{"formula": "threefold-coordinated Ga atom with one dangling bond and three N neighbours, near the interface between Al2SiO5 and GaN(0001)", "case": "0.9 Å into the GaN from interface 1, the Ga face, (0001), of GaN against Al2SiO5, total charge 0, reaction: among the atoms of Ga• + H2, a step that breaks H-H and forms Ga-H", "xc": "LC-ωPBE", "remark": "one path at one site in one model; the end was held apart, and is no minimum; not checked against measurements", "ΔE_rxn [eV]": 0.34}
{"formula": "Pd2Al3", "sg": "P-3m1", "case": "D5₁₃ lattice, sheared in [-12-10] on (10-11) with the cell free to relax all other stresses", "xc": "PBEsol", "remark": "the indices depend on the axes' setting, which may be turned 180° about c from the usual one", "Cauchy shear stress at 21% shear strain [GPa]": 12.2}
{"formula": "amorphous InGaZnO4 (cooled at 3 K/ps)", "case": "O atom (bonded to 1 In, 1 Ga and 1 Zn at 1.88 to 2.05 Å), defect-free, quenched sample 6", "xc": "HSE06 on r²SCAN geometries", "remark": "such values missed their lab check; a learned potential made the glass", "¹⁷O QCC (C_Q) [MHz]": 6.16}
{"formula": "Al-site-doped AlN (P63mc, [Ga]/([Ga]+[Al]) = 2.78%, N_Ga = 1.3×10²¹ cm⁻³)", "case": "neutral dopants in a periodic supercell, undoped r2SCAN lattice parameters, without SOC", "xc": "HSE06 on r²SCAN geometries", "remark": "not checked against measurements", "v_doped/v_undoped (conduction band velocity, supercell folding corrected, at the filling level for one electron per dopant)": 1, "Bloch character of the unfolded conduction band at the filling level for one electron per dopant atom [%]": 98, "Ga contribution to the conduction band at the energy reached by filling it with one electron per dopant [%]": 4.6, "CB weight on replaced host atom (undoped, at EF for n = N_dopant) [%]": 1.8}
{"formula": "hydroxylated wz-ZnO(0001) (5.6 μ-OH nm⁻²)", "case": "O atom (in C2H7O3Sn; bonded to C and Sn, and to Zn of the surface) of the adsorbed product of the step O-Sn(OMe)3* + H2O → O-Sn(OH)(OMe)2* + MeOH (earlier: Sn(OMe)4 monomer binds at O-H and loses OMe as MeOH), adsorption density 0.92 nm⁻²", "xc": "r²SCAN on r²SCAN+rVV10 geometries", "remark": "the slab has an unscreened polarization field; the product may have lower forms", "Bader charge on O in the ground state [e]": -1.22, "Bader charge of O with the core hole (hole charge included) [e]": -0.73, "number of electrons gained by the adsorbate on core-hole formation from Bader analysis, which overestimates the charge transfer": 0.26}
{"formula": "pristine Al(111)", "case": "Si atom (bonded to 2 H and 2 I, and to Al of the surface) of intact adsorbed SiH2I2, adsorption density 0.91 nm⁻²", "xc": "RPBE ΔSCF on r²SCAN+rVV10 geometries", "remark": "its lab check passed, but had no case like this", "EB(Si 2p3/2) (EF = 0, calibrated to one experimental line) [eV]": 99.99}
{"formula": "shorted metal-ferroelectric-metal structure of Pca2_1 Hf0.5Zr0.5O2(001) with Ti-terminated TiN(111) as top and bottom electrodes", "case": "8 cation planes thick, ordered alloy, rock-salt TiN strained to fit the film, abrupt single-domain model, polarization counted from cubic fluorite, polarized from bottom to top, with one added H atom between cation planes 7 and 8 from the bottom, one per 79 Å², neutral cell", "xc": "LDA on r²SCAN+rVV10 geometries", "remark": "not checked against measurements; the film became distorted at an interface", "added-H formation energy with H2 at 0 K as reference, no corrections [eV]": -0.11}
{"formula": "4H-SiC(0001), with one OH on each top Si atom", "case": "ordered monolayer of the aminosilane C14H16F17NSi (O-H* + R-SiMe2(NMe2) → O-SiMe2R* + HNMe2, R = 1H,1H,2H,2H-perfluorodecyl), 2.04 molecules per nm², 1 per cell", "xc": "optB88-vdW on rev-vdW-DF2 geometries", "remark": "this kind of calculation missed its lab check; on the hexagonally stacked one of this polytype's two terraces; such changes were mostly too negative; the uncoated slab has two close forms, which differ in work function; the reference surface relaxed to a lower form", "change in work function after coating, taken as the vacuum-level step with band bending neglected [eV]": 0.24}
{"formula": "gaseous CoH(PF3)3", "xc": "ωB97M-V//ωB97X-D3(BJ)", "singlet–triplet energy difference (triplet minus singlet) [kJ mol⁻¹]": 20.7}
{"formula": "wurtzite Al0.67Sc0.33N(0001) capacitor with Ru(0001) electrodes under short-circuit boundary conditions", "case": "8 cation planes thick, ordered alloy with zigzag chains of the rarer cation, hcp Ru strained to fit the film, abrupt single-domain model, with 1 N added for each outermost cation at its top interface, polarized away from the top interface, at the interface that the polarization points away from", "xc": "r²SCAN+rVV10", "remark": "not checked against measurements", "areal density of N-N bonds [per nm²]": 4.8, "shortest length of N-N bonds [Å]": 1.24, "mean length of N-N bonds [Å]": 1.34}
{"formula": "silicon carbodiimide nitride (Si2CN4)", "sg": "Aea2", "case": "Er replacing Si (ErSi)", "xc": "DD-RSH-CAM", "remark": "this method missed its lab check; 4f levels left out", "trap level Et − Ev (0/-) [eV]": 1.69, "trap depth Ec − Et (0/-) [eV]": 5.77}
{"formula": "β-silicon nitride", "case": "Hf-vacancy pair (HfSi–VN), charge 0, spin 1/2, on the N site with 3 Si at a mean 1.73 Å, about Cs symmetry, nucleus: Si with 3 N at 1.72 to 1.79 Å, 2.66 Å from the atom with the most spin", "xc": "DD-PBE0 on HSE06 geometries", "spin density integrated over the atom's Voronoi cell [electrons]": 0.199}
{"formula": "diamond cubic Si", "sg": "Fd-3m", "case": "Au on Si's site next to interstitial Fe, charge 0, spin 3/2, about Cs symmetry, nucleus: Si with 3 Si at 2.33 to 2.34 Å, 1 Au at 2.42 Å and 1 Fe at 2.91 Å, 2.91 Å from the atom with the most spin", "xc": "PBEsol on HSE06 geometries", "remark": "another electronic state than HSE06's; not a gapped ground state in this method; the isotropic part lacks core polarization", "²⁹Si isotropic hf coupling (Axx + Ayy + Azz)/3 [MHz]": -17.2, "anisotropic HF interaction constant b for ²⁹Si (defined by A∥ = a + 2b) [MHz]": -2.39}
{"formula": "titanium substituting for silicon at the Σ5 (310)[001] symmetric tilt grain boundary in fluorite CoSi2", "case": "solute concentration at the boundary of 1 atom/0.89 nm²", "xc": "r2SCAN", "remark": "not checked against measurements; the host has moments that may be an artifact; the fracture surfaces are metastable", "effect of solute on work of separation, per solute atom, Rice-Wang (positive = cohesion-enhancing, negative = embrittling), ground-state solute site on either fracture surface [eV]": 0.08, "change in work of separation per unit area (solute at its most stable site on either fracture surface) [J/m2]": 0.01, "solute segregation energy to the free surface of CoSi2, substitutional bulk reference, most favourable site on either fracture surface (negative favours segregation) [eV]": -1.31}
{"formula": "hafnium monocarbide (HfC)", "sg": "Fm-3m", "case": "Al diffusing interstitially", "xc": "HSE06 on r²SCAN geometries", "remark": "not checked against measurements; a hybrid on so coarse a k-mesh is unreliable in a metal", "activation energy for migration in three dimensions [eV]": 2.40}
{"formula": "complex of one oxygen vacancy and 2 hydrogen atoms near the interface of Al2O3 on the cation-terminated In0.5Ga0.5As(001) surface", "case": "depth 0.1 Å in In0.5Ga0.5As from interface 1, upper cation-terminated In0.5Ga0.5As(001)/Al2O3 interface", "xc": "HSE06", "remark": "one site in one model; shallow levels aren't counted", "equilibrium charge state with EF = E_VBM of In0.5Ga0.5As [e]": 2, "lowest-energy charge state with the Fermi level at the In0.5Ga0.5As CBM [e]": 0.00}